Computed values

r²SCAN predicts that a (101̄) slab of Lu₁₂Zr₁₁PO₄₁N (P1) has a surface energy of 1.08 J/m2.

r²SCAN predicts that a (001) slab of CaMo₃Se₄ (P1̄) (remark: may be polar) has a surface energy of 0.58 J/m2.

r²SCAN gives a (001) slab of LiCe₂Os₃ (C2/m) a surface energy of 1.07 J/m2.

r2SCAN+rVV10 gives a (101̄0) slab of trigonal Se a surface energy of 0.19 J/m2. Measurements on Se (P3121) find a mean surface energy of 0.291 J/m² (sessile drop).

GGA-PBEsol gives a (0001) slab of Ni₅Pt₃ (P3m1) a surface energy of 1.54 J/m2.

r²SCAN predicts that a (100) slab of type-I clathrate Ge (Pm3̄n) (remark: may be polar) has a surface energy of 0.97 J/m2. Experiment gives Ge (Fd-3m) a surface energy of 1.06 J/m² ({111} implied).

r²SCAN predicts that a (001) slab of TaPd₅Te₂ (I4/mmm) has a surface energy of 0.12 J/m2.

r2SCAN+rVV10 predicts that the (0001) surface of LiBiTeI2 (P3m1) (another cut) has a surface energy of 0.13 J/m2.

r²SCAN predicts that the (101) surface of Tl9GaTi3O12 (P1) has a surface energy of 0.15 J/m2.

r2SCAN+rVV10 predicts that a (100) slab of MgHg₂Se₂S (Cmc2₁) has a surface energy of 0.29 J/m2.

r2SCAN+rVV10 gives a (101) slab of NaCa₄GaAs₂Te₃ (P2₁/c) a surface energy of 0.58 J/m2.

r²SCAN predicts that the (10-11) surface of MgPt3 (P63/mmc) has a surface energy of 1.71 J/m2.

r²SCAN gives a (101) slab of HfNiB (Pnma) (without spin polarization) a surface energy of 2.42 J/m2.

r²SCAN predicts that the (113) surface of Mg3CdTe4 (P-4m2) has a surface energy of 0.44 J/m2.

r²SCAN gives a (111) slab of SrCu₉Si₄ (I4/mcm) a surface energy of 1.51 J/m2.

r²SCAN gives a (100) slab of ThIr₄Pt₈ (I4/mmm) a surface energy of 1.76 J/m2.

r²SCAN predicts that a (112̄2) slab of HfZr₂ (P6/mmm) has a surface energy of 1.91 J/m2.

r2SCAN+rVV10 predicts that a (105) slab of Mg₃In₄ (I4/mmm) (remark: perhaps lowered by a distortion) has a surface energy of 0.61 J/m2.

r²SCAN gives the (221) surface of Mo3Ir (Pm-3n) a surface energy of 3.06 J/m2.

r²SCAN predicts that a (101) slab of LiCuZnTe₂ (P4̄m2) has a surface energy of 0.32 J/m2.

r²SCAN predicts that a (022̄1) slab of AcGe₃ (R3̄m) (remark: perhaps lowered by a distortion) has a surface energy of 0.57 J/m2.

r²SCAN predicts that the (110) surface of Ca9Nb2O9 (I4/mmm) has a surface energy of 0.92 J/m2.

r²SCAN gives the (10-10) surface of Fe8Ga (R-3) a surface energy of 2.33 J/m2.

r²SCAN gives a (101̄1) slab of Cu₂Ga (P6̄2m) a surface energy of 1.07 J/m2.

r²SCAN predicts that a (0001) slab of TaAsS₂ (P3̄m1) has a surface energy of 0.04 J/m2.

r²SCAN gives a (101) slab of Pb₂CuBS₄ (I4̄) (remark: perhaps lowered by a distortion) a surface energy of 0.17 J/m2.

r²SCAN gives a (011) slab of SrSbO₃ (P2₁/c) a surface energy of 0.34 J/m2.

r2SCAN+rVV10 gives the (10-11) surface of CaSnAs2 (R-3m) a surface energy of 0.54 J/m2.

r²SCAN gives a (211) slab of FeNi₁₂Ga₂Sb (I4/mmm) a surface energy of 2.07 J/m2.

r²SCAN predicts that a (100) slab of Mg₂₇Cd₈SnTe₃₆ (Pm) has a surface energy of 0.31 J/m2.

r2SCAN+rVV10 gives a (132) slab of thortveitite-type In₂Ge₂O₇ a surface energy of 1.35 J/m2.

r²SCAN predicts that a (411) slab of Mg₁₃Cd₄Al₁₂ (I4̄3m) has a surface energy of 0.76 J/m2.